Simulation summary

Q: What does PBEsol+D3 give for Ca₆S₂OCl₆ in P-31m, no. 162?
A: The harmonic mean of the directional hole effective masses is 0.940 mₑ, the G_VRH is 17.90 GPa, the Hill-averaged Young's modulus is 45.90 GPa, the maximum phonon frequency at Γ (simulation cell) is 321.8 cm-1, the Ca₂SCl₂–Ca₂OCl₂ mixing energy (P-3m1 endmembers as reference) is 35.37 meV/atom and the polycrystalline Poisson's ratio ν (Hill average) is 0.282.

Task: estimate the PBEsol result for ordered Al₀.₃₇₅In₀.₃₇₅Ga₀.₂₅P₀.₂₅As₀.₇₅ in Cm, no. 8.
Answer: harmonic mean of the directional hole effective masses 0.147 mₑ and In₃GaPAs₃–Al₃GaPAs₃ mixing energy (P3m1 endmembers as reference) 1.118 meV/atom

Task: estimate the HSE06 result for SrPtTeO₆ in P312, no. 149 (remark: doubtful).
Answer: harmonic mean of the directional hole effective masses 3.421 mₑ

Task: estimate the PBEsol result for ordered CdAs₁.₂₅P₀.₇₅ in P1, no. 1 (remark: doubtful).
Answer: harmonic mean of the directional hole effective masses 0.586 mₑ

Q: What does r²SCAN-L give for ordered Mg₀.₄Cd₀.₂Zn₀.₄Se in I-4m2, no. 119?
A: The harmonic mean of the directional hole effective masses is 0.449 mₑ.

Q: What does r²SCAN+rVV10 give for HfRe2S3Se2Te in Cm?
A: The harmonic mean of the directional hole effective masses is 1.522 mₑ.

Task: estimate the r2SCAN result for Pb₂Ti₄O₉Cl₂ in C2/m, no. 12 (remark: doubtful).
Answer: harmonic mean of the directional hole effective masses 1.924 mₑ

Task: estimate the r²SCAN+rVV10 result for CsI₂F in P4/mmm, no. 123.
Answer: harmonic mean of the directional hole effective masses 1.209 mₑ

Q: What does GLLB-SC give for Ga₃SiCPN₂ in Pm, no. 6?
A: The harmonic mean of the directional hole effective masses is 0.402 mₑ.

Task: estimate the TASK result for Ba₃SiS₅ in P-43m, no. 215 (remark: doubtful).
Answer: harmonic mean of the directional hole effective masses 1.054 mₑ

Q: What does r2SCAN give for ZnSnP₂ in Fdd2, no. 43?
A: The harmonic mean of the directional hole effective masses is 0.185 mₑ.

Task: estimate the r²SCAN+D3(BJ)-ATM result for In3Al2As3Sb2 in Imm2.
Answer: harmonic mean of the directional hole effective masses 0.133 mₑ

Q: What does rVV10 give for a free-standing 2D crystal of PH₄Br in P4/nmm, no. 129 (1-layer) (remark: doubtful: two programs disagree under rVV10)?
A: The harmonic mean of the directional hole effective masses is 1.665 mₑ.

Q: What does r2SCAN give for BaAlGaO4 in P63 (remark: doubtful)?
A: The harmonic mean of the directional hole effective masses is 2.488 mₑ.

Q: What does r2SCAN give for Mg8Zn2S8TeSe in Cm?
A: The harmonic mean of the directional hole effective masses is 0.392 mₑ and the Mg₄ZnS₄Se–Mg₄ZnS₄Te mixing energy (R3m endmembers as reference) is 0.370 meV/atom.

Task: estimate the HSE06 result for GeSnSiC₃ in P1, no. 1.
Answer: harmonic mean of the directional hole effective masses 0.414 mₑ